formula; symmetry; system; method; calculated bandgap energy [eV]; lab value
TlSbTe2 (thallium antimony ditelluride); P4/mmm; -; PBE; 0.0; -
Ta2O5 (ditantalum pentoxide); Cmmm; +3% uniaxial strain parallel to [001]; HSE06@PBE; 3.8; unstrained Ta2O5 (phase not stated): band gap = 3.9 eV
tetragonal BaTiO3; P4mm; -; PBEsol0; 3.9; band gap = 3.3 eV (tetragonal)
Pb3Ti2SnO9; Cm; -; optB86b-vdW; 2.3; -
Ge3SiO8; C2/m; -; HSE06@PBE; 4.3; -
V6GaSn; Pm-3; no spin; LDA; 0.0; -
SrAl2HfO6; Imm2; ε_biax = +1.6% in the (001) plane; r2SCAN; 4.6; -
B-type scandium sesquioxide; C2/m; +4.5% uniaxial strain parallel to [001]; PBEsol; 3.5; unstrained Sc2O3 (Ia-3): band gap = 6.0 eV (approximate)
HfS3 (hafnium trisulphide); -; sheet; PBEsol; 0.9; -
Ba3SrZr2Nb2O12; I4mm; -; HSE06; 0.0; -
vaterite calcium carbonate (Ama2 model); -; -; PBEsol; 4.5; -
NiCu2Al3; Fmm2; -; PBEsol; 0.0; -